{"compound": "MgVN2", "space_group": "R-3m", "system": "(11-20) surface, 4.3 Å film", "method": "SCAN+rVV10", "EA [eV]": 3.7}
{"compound": "LiTlZnSe2", "space_group": "C2/m", "system": "(010) surface, 4.1 Å film", "method": "DFT-LDA", "EA [eV]": 2.9}
{"compound": "SrCoGe2O6(001) surface", "space_group": "No. 15", "system": "5.3 Å thick", "method": "r2SCAN meta-GGA", "EA [eV]": 3.6}
{"compound": "In2Ga4Te5Se", "space_group": "No. 8", "system": "freestanding sheet, 2-layer", "method": "HISS", "remark": "doubtful", "EA [eV]": 3.4}
{"compound": "SrSbS2I", "space_group": "P21/m", "system": "(010) surface, 15.7 Å film", "method": "HISS", "EA [eV]": 3.1}
{"compound": "Ti3Pt3Ge2Si(100) surface", "space_group": "No. 44", "system": "8.3 Å thick", "method": "r2SCAN meta-GGA", "EA [eV]": 4.2}
{"compound": "CaTlTeI", "system": "bromine replacing iodine (Br_I) in a sheet, 1 out of 9", "method": "r2SCAN meta-GGA", "remark": "doubtful", "EA [eV]": 3.4}
{"compound": "Cs5AuAs2(11-20) surface", "space_group": "No. 166", "system": "6.1 Å thick", "method": "GGA-PBEsol", "EA [eV]": 1.3}
{"compound": "TaAsO5", "system": "thin film exposing the (100) face, film thickness ~10 Å, plane indexed on the ordered lattice, Se replacing the outermost O atoms", "method": "GGA-PBEsol", "EA [eV]": 4.7}
{"compound": "MgZn2Se3", "space_group": "I-4m2", "system": "(100) surface, 10.1 Å film", "method": "r2SCAN+D3(BJ)", "EA [eV]": 3.5}
{"compound": "α-cristobalite SiO2", "space_group": "P41212", "system": "(001) surface, 10.6 Å film", "method": "SCAN", "EA [eV]": 4.1, "experiment": "SiO2 (amorphous): electron affinity 0.9 eV (298 K)"}
{"compound": "BiGaO3", "space_group": "Pcca", "system": "(001) surface, 19.8 Å film", "method": "r2SCAN meta-GGA", "EA [eV]": 2.5}
{"compound": "Rb2RhF6(11-20) surface", "space_group": "No. 164", "system": "5.9 Å thick", "method": "WC", "EA [eV]": 5.4}
{"compound": "KAgF6(11-20) surface", "space_group": "No. 166", "system": "11.5 Å thick", "method": "DFT-LDA", "EA [eV]": 8.5}
{"compound": "PdCuBr6", "space_group": "No. 12", "system": "freestanding sheet, 1L", "method": "HSE12", "EA [eV]": 5.7}
{"compound": "ordered In0.25Ga0.75Se", "space_group": "No. 10", "system": "freestanding sheet, 2-layer", "method": "rVV10", "EA [eV]": 4.7}